First-principles data

formula; space group; system; theory; remark; result; experiment
W2C; P-31m, No. 162; Cu on the C site (CuC), energetically preferred site among the inequivalent ones; r2SCAN meta-GGA; not checked against measurements; dissolution energy of Cu with bulk Cu and diamond as reference states 3.56 eV; -
the reaction PFO* → PO* + F* on Rh(211); -; -; r2SCAN+rVV10//rev-vdW-DF2; "the same calculation in rev-vdW-DF2 missed its lab check; the slab's lower magnetic state isn't used"; activation energy (Ea) relative to the adsorbed reactant state 0.75 eV; -
bond scission in CH3CH* giving CH3* and CH* on C49-TiSi2(021) terminated by Si atoms (lattice constants a < c < b); -; -; harmonic transition-state theory on optB88-vdW//rev-vdW-DF2; the same calculation in rev-vdW-DF2 missed its lab check on barriers; "log10(kf/s⁻¹) at 200 °C -5.0; log10(kf/s⁻¹) at 300 °C -1.8; log10(kf/s⁻¹) at 400 °C 0.5; log₁₀(k_−1/s⁻¹), reverse step, per site with θ = 1 for each reacting adsorbate, T = 300 °C -9.5"; -
Ta at the (11-21)[1-100] symmetric tilt grain boundary of hcp Ru; -; solute replacing Ru at 3.2 Å from the GB plane, coverage of 1 atom per 0.84 nm²; r2SCAN meta-GGA; this method missed its lab check; E_seg vs. substitutional solute in bulk Ru (E_seg < 0: segregation favored) -0.06 eV; -
formation of cyclo[CH(Si)CHCHCHCH]* and Cl* from cyclo[CH(SiCl)CHCHCHCH]* on the Si termination of MnP-type RhSi(011) (lattice constants b < a < c); -; -; harmonic transition-state theory on rev-vdW-DF2; this method missed its lab check on barriers; "log10(kf/s⁻¹) at 200 °C 10.2; log10(kf/s⁻¹) at 300 °C 10.7; log10(kf/s⁻¹) at 400 °C 11.0; log₁₀(k_−1/s⁻¹), reverse step, per site with θ = 1 for each reacting adsorbate, T = 300 °C 11.9"; -
one Pd adatom on unsupported graphene with a hexagonal hexavacancy, one whole carbon ring taken out; -; -; rev-vdW-DF2 on r2SCAN+rVV10 geometries; the same calculation in r2SCAN+rVV10 missed its lab check; "binding strength at the deepest site, measured from the isolated atom (positive if bound) 6.76 eV; lowest-energy-site energy with respect to an adatom on the pristine monolayer -5.46 eV"; -
SiO2; P3121, No. 152; α-quartz structure, uniaxial strain perpendicular to the (10-10) plane, in-plane lattice parameters fixed; r2SCAN meta-GGA; on a coarse k-mesh that may miss the band edges; bandgap at the r2SCAN peak stress 2.28 eV; -
LuAu3; Pmmn, No. 59; r²SCAN geometry, a < c < b setting; PBEsol + Boltzmann transport with a constant relaxation time; "the same calculation in r2SCAN missed its lab check on Hall coefficients for a constant mean free path; the mean Hall coefficient's sign depends on the scattering that is assumed"; "ordinary RH at 295 K (H ∥ a, low-field limit, negative if electron-like) -2.99 ×10⁻¹⁰ m³/C; ordinary low-field Hall coefficient RH for B ∥ b at 295 K (negative for electrons) -2.73 ×10⁻¹⁰ m³/C; weak-field ordinary Hall constant at 295 K for a c-axis field (positive if hole-like) -0.098 ×10⁻¹⁰ m³/C; directional mean of the ordinary Hall coefficient for ωcτ ≪ 1 at 295 K (RH < 0 for electrons) -1.94 ×10⁻¹⁰ m³/C"; -
tetragonal (P42/nmc) phase of ZrO2 doped with Y on 18.8% of cation sites, with 4.69% of the O sites vacant for charge compensation; -; fully relaxed Zr26Y6O61 supercell, one special quasi-random structure; DFT-LDA; "the same calculation in r2SCAN+rVV10 missed its lab check; the tetragonal cell is distorted, and is tetragonal only on average; nearer to cubic than to tetragonal"; "mean static dielectric constant at fixed strain 30.7; lowest principal low-frequency permittivity at constant strain, electronic plus ionic 28.3; middle principal static relative permittivity at fixed strain 29.6; largest principal static εr at constant strain 34.2"; -
amorphous WO3 with 4.1 OH per nm² (a model of tungsten's native oxide); -; "bis(ethylcyclopentadienyl)ruthenium adsorbed on a full inhibitor layer of bis(dimethylamino)dimethylsilane (bound by SiMe2(NMe2)2 + 2 H* → SiC4H13N* + C2H7N; 2.0 per nm²), 1.46 nm² cell"; transition-state theory on r2SCAN+rVV10; "not checked against measurements; one patch of a glass that a learned potential made; with estimated vibrations"; "activation energy of non-dissociative desorption at 250 °C (Arrhenius) 0.70 eV; log10 of the prefactor of molecular desorption in s⁻¹ at 250 °C 18.2; log10 of the molecular desorption rate constant in s⁻¹ at 150 °C 9.9; log10 of the molecular desorption rate constant in s⁻¹ at 250 °C 11.5; log10 of the molecular desorption rate constant in s⁻¹ at 350 °C 12.5"; -
gaseous ZnEt(NHtBu); -; name: (tert-butylamido)(ethyl)zinc; ωB97X-D3(BJ); -; ZPE correction 5.522 eV; -
the gas-phase ion-pair formation e⁻ + Ir(OMe)3 → Ir(OMe)2⁻ + OCH3⁺ (rearranged) + e⁻; -; -; B2GP-PLYP-D3(BJ)//ωB97X-D3(BJ); not checked against measurements; 0 K thermochemical limit for the reaction 8.38 eV; -
gas-phase reaction TeCl(SMe) → TeCl + SMe; -; -; CCSD(T)//PBE0-D3(BJ); "not checked against measurements; spin-orbit coupling is treated only roughly"; DH_298 (bond dissociation enthalpy) 212.8 kJ/mol; -
Mo2N; I41/amd; free-standing 0.64 nm thick (100) film, 3 atomic layers; r2SCAN meta-GGA; -; density of states at the Fermi level 0.779 states/(eV atom); -
gold–bismuth neutral-atom pair in isolation; -; lowest state found, φ defined by V(r) = (Z_1Z_2e²/4πε_0r)φ(r); scalar-relativistic r2SCAN; not checked against measurements; "V(r)/[Z₁Z₂e²/(4πε₀r)] at a separation of 0.45 Å 0.0402; V(r)/[Z₁Z₂e²/(4πε₀r)] at a separation of 0.5 Å 0.0312; V(r)/[Z₁Z₂e²/(4πε₀r)] at a separation of 0.6 Å 0.0199; V(r)/[Z₁Z₂e²/(4πε₀r)] at a separation of 0.7 Å 0.0133; V(r)/[Z₁Z₂e²/(4πε₀r)] at a separation of 0.8 Å 0.00902; V(r)/[Z₁Z₂e²/(4πε₀r)] at a separation of 0.9 Å 0.00622"; -
Cl in fcc Ir (at the Σ3 (112)[1-10] STGB); -; solute in place of Ir, solute density per area 1.38 nm⁻²; r2SCAN meta-GGA; -; "minimum Cl-Ir distance 2.32 Å; net atomic charge of the Cl solute from Bader analysis -0.31 e; increase in normal expansion over the pure, solute-free grain boundary 0.03 Å"; -
SiF3N(CH3)2* dissociation to N(CH3)2* + SiF3* on Mo3Si(110)-Si; -; -; optB88-vdW//rev-vdW-DF2; "the same calculation in rev-vdW-DF2 missed its lab check; DFT didn't follow the whole path"; "activation energy (Ea) relative to the adsorbed reactant state 0.40 eV; transition-state energy referenced to the vapour-phase reactant -0.28 eV"; -
[Ru(HCO3)(OH)(H2O)4]⁺(aq); -; "octahedral, doublet, ligand bound by 1 O, protonated at O; ligand, in any protonation state: carbonate"; B3LYP-D4/C-PCM with 12 explicit outer waters; -; "average distance from ruthenium to the oxygen donor atoms of the ligand 2.024 Å; average Ru–O distance to the hydroxo ligands 1.975 Å; mean Ru–O(water) bond distance 2.091 Å; number of hydrogen bonds donated to outer-sphere water molecules 9; nHB accepted from outer-shell waters 4"; -
amorphous phase of InGaZnO4 (270 K/ps quench); -; "Ga atom (bonded to 4 O; 3.64 Å from the defect) at an O vacancy holding one H (charge +1; as H on metal; the missing O was bonded to 2 In and 2 Zn; nearest metals Zn at 1.7 Å, Zn at 2.0 Å, In at 2.1 Å, In at 3.0 Å and In at 3.5 Å)"; HSE06 on r2SCAN geometries; "such values missed their lab check; a learned potential made the glass"; ⁷¹Ga quadrupolar coupling constant C_Q 10.7 MHz; -
HF on a-Al2O3 with 7.2 F per nm²; -; adsorbed without dissociation, 0.90/nm²; RPA+rSE@PBEsol//r2SCAN+rVV10; "not checked against measurements; one small patch, and a learned potential made the glass; the surface is metastable, as it has a lower form; at best metastable, as a reacted form is lower in r2SCAN+rVV10; a bond of the surface opens"; adsorption energy (negative if bound) -0.91 eV; -
clean Si(001)-2×1; -; reaction GeH3SiH3(g) → GeH2SiH3* + H* (dissociative adsorption) at the two atoms of one dimer (bare Si and bare Si), 2.36 nm² cell; transition-state theory on rev-vdW-DF2//r2SCAN+rVV10; r2SCAN+rVV10 missed its lab check on barriers; "common logarithm of the rate coefficient in s⁻¹ for reaction from the adsorbed state at T = 800 °C 11.1; common logarithm of the rate coefficient in s⁻¹ for reaction from the adsorbed state at T = 1000 °C 11.3"; -
ScIr3Si7; R-3c; r2SCAN structure; LAK + Boltzmann transport with a constant relaxation time; "the same calculation in r2SCAN missed its lab check on Hall coefficients for a constant mean free path; its Fermi surface is small, so slight doping could change this greatly; the mean Hall coefficient's sign depends on the scattering that is assumed"; "ordinary RH at 295 K (H ∥ a, low-field limit, negative if electron-like) 230 ×10⁻¹⁰ m³/C; weak-field ordinary Hall constant at 295 K for a c-axis field (positive if hole-like) 56.4 ×10⁻¹⁰ m³/C; directional mean of the ordinary Hall coefficient for ωcτ ≪ 1 at 295 K (RH < 0 for electrons) 172 ×10⁻¹⁰ m³/C"; -
gaseous RuF(NH2)⁻; -; quartet, anion of: amidofluororuthenium; ωB97X-D3(BJ); -; "ZPE correction 0.673 eV; lowest harmonic frequency 124 cm^-1; highest vibrational frequency in the harmonic approximation 3611 cm^-1"; -
Ta3B2; P4/mbm, No. 127; -; r2SCAN meta-GGA; -; "lattice parameter a 6.1812 Å; cell parameter along the c axis 3.287 Å"; a = 6.176, c = 3.284 Å (U3Si2 type)
beta-Si3N4; -; In on the Si site (InSi), in the q = -1 charge state; DFT (PBEsol); its small supercell probably lowers the symmetry; "In self-force constant along the softest principal axis 19.5 eV/Å²; middle eigenvalue of the on-site force-constant matrix of In 23.3 eV/Å²; maximum principal value of the onsite force-constant tensor Φii of the indium atom 27.9 eV/Å²"; -
polar o-Hf0.5Zr0.5O2 with 6.25% of the cations replaced by Sc and 1.56% of the O sites left vacant as compensation; -; (111) layer under equibiaxial strain of -2%, one Hf15Zr15Sc2O63 special quasi-random cell, domain-wall-free polarization reversal through the tetragonal phase; r2SCAN+rVV10; -; "average anion displacement during polarization switching, measured against the cations 0.564 Å; path-averaged Z* per anion -1.97 e"; -
InP; F-43m, No. 216; ordered substitutional alloy with Ga occupying 1/4 of the In sites, In3GaP4 (P-43m), uncharged cell, pure shear stress on (111) along [11-2], other stresses zero; r2SCAN meta-GGA; -; "volumetric strain at a shear strain of 21% -1.3 %; volumetric strain at a shear strain of 24.5% -1.9 %; volumetric strain at a shear strain of 28% -2.5 %; volumetric strain at a shear strain of 31.5% -3.2 %; volumetric strain at a shear strain of 35% -4.1 %; volumetric strain at a shear strain of 38.5% -5.0 %"; -
monoclinic HfO2; P21/c; Be on Hf's site; DD-RSH-CAM; this charge state isn't settled; "nearest-neighbour Be–O distance, charge state +2 1.65 Å; Δr(Be) from the lattice site, q = +2 0.84 Å; nearest-neighbour Be–O distance, charge state +1 1.57 Å; Δr(Be) from the lattice site, q = +1 1.03 Å; nearest-neighbour Be–O distance, charge state -2 1.54 Å; Δr(Be) from the lattice site, q = -2 1.04 Å"; -
gas-phase dissociative electron attachment e⁻ + AsH2(OEt) → AsH2 + OEt⁻; -; -; B2GP-PLYP-D3(BJ)//ωB97X-D3(BJ); not checked against measurements; 0 K thermochemical limit for the reaction 1.24 eV; -
bare WC(0001), ending in W; -; reaction H2 → H* + H*, lateral cell area: 0.88 nm²; rev-vdW-DF2//r2SCAN+rVV10; r2SCAN+rVV10 missed its lab check on barriers; "ETS − EIS, with the adsorbed state as initial state (IS) 0.19 eV; ΔETS (vs. separated reactants) -0.26 eV"; -
aqueous [SbF4(OH)2]⁻ ion; -; geometry: octahedral, multiplicity: 1; ωB97M-V/SMD//B3LYP-D4 with no outer waters; -; "E_HOMO -11.593 eV; LUMO level (possibly a diffuse orbital) 0.072 eV; ΔG_solv (implicit solvent) -249.1 kJ/mol; magnitude of the dipole moment with the center of mass as origin 5.42 D"; -
gaseous NiCp2⁻; -; doublet, rearranged, anion of: bis(cyclopentadienyl)nickel; ωB97X-D3(BJ); -; ZPE correction 4.472 eV; -